DFT results

Task: estimate the PET-OMat-S (machine-learned potential) result for the (010) facet of cobalt gallium germanide (Co6Ga5Ge) (space group Cmmm, orthorhombic) (d_slab = 6.0 Å).
Answer: E_surf 1.20 J/m²

Q: What does SG4 give for the (110) surface of NiAlGe (space group F-43m) (3.9 Å film)?
A: The electronic DOS in a window of about ±0.2 eV centered on the Fermi energy is 0.452 states/eV per atom.

Task: estimate the DFT-LDA result for a free-standing 2D crystal of H2CoO2 (space group P-3m1, trigonal) (thickness of 2 layers).
Answer: work function φ 2.00 eV

Q: What does HSE06 hybrid DFT give for the (001) facet of Mg3ZnIn intermetallic (space group C2/m, monoclinic) (d_slab = 9.3 Å) (remark: doubtful: it includes the strain energy of another functional's geometry)?
A: The E_surf is 0.57 J/m².

Task: estimate the revPBE0 result for a neutral F-site vacancy (next to 1 H and 1 Mn) in K2H2MnOF5 (space group P2_1/m, monoclinic) (supercell of 44 atoms) (remark: not the ground state).
Answer: total magnetization of the cell 17 μ_B and largest atomic spin magnetic moment 4.126 μ_B

Q: What does PET-OMAD-S (machine-learned potential) give for Sr6Se2Te3S (space group Cm, monoclinic)?
A: The B0 is 39 GPa.

Task: estimate the BLYP result for the (110) facet of NbNiAl2 intermetallic (space group P4/mmm, tetragonal) (d_slab = 4.0 Å).
Answer: work function φ 3.95 eV

Task: estimate the SOGGA result for Pb substituting for Ag (site 6 of 7) in Pd5Ag7Sn3Sb (space group Pm) (1 in 14).
Answer: electronic DOS in a window of about ±0.4 eV centered on the Fermi energy 0.378 states/eV per atom

Q: What does DFT-LDA give for CrB-type SrGe(001) surface (d_slab = 14.5 Å) (remark: doubtful: it includes the strain energy of another functional's geometry)?
A: The E_surf is 0.75 J/m².

Task: estimate the DFT (PBEsol) result for PdPt2AgO6 (space group Cmmm).
Answer: V/N 11.5 Å3/atom

Q: What does rMS-RPBEl give for the (110) facet of Rh2CoAl intermetallic (space group Fm-3m, cubic) (d_slab = 6.3 Å)?
A: The net magnetic moment μ is 0.79 μB/atom.

Q: What does DFT (PBEsol) give for the (100) facet of CaMg2Cu4 intermetallic (space group I4/mmm, tetragonal) (d_slab = 13.1 Å)?
A: The work function φ is 4.05 eV.

Q: What does LAK give for neutral Zn on the Ge site in calcium zinc aluminum germanide (Ca3ZnAl3Ge2) (space group P-62m, hexagonal) (supercell of 27 atoms)?
A: The electronic DOS in a window of about ±0.4 eV centered on the Fermi energy is 0.303 states/eV per atom.

Q: What does HSEsol give for Cd5B3O9F (space group Cm, monoclinic)?
A: The calculated widest band gap in the vicinity of the Fermi level is 3.265 eV and the calculated HOMO-LUMO energy gap ΔEHL is 3.265 eV.

Task: estimate the HSE06 hybrid DFT result for the (10-10) facet of Sc4PtCu2Ga intermetallic (space group R-3m, rhombohedral) (d_slab = 6.6 Å).
Answer: work function φ 3.38 eV

Task: estimate the r2SCAN meta-GGA result for B on the Sn site in NaCl-type SnSe (1/16 substitution) (remark: doubtful).
Answer: relative variation of the volume per atom 3.381 %